Calculated properties

compound & space group & case & method & remark & defect formation energy [eV] \\
\hline
tetragonal TlInSe$_2$ & I4/mcm & neutral Tl-on-In antisite defect (Tl$_{\mathrm{In}}$), 32-atom supercell, elemental reference states & DFT (PBE) & doubtful: it includes the strain energy of another functional's geometry & 1.0 \\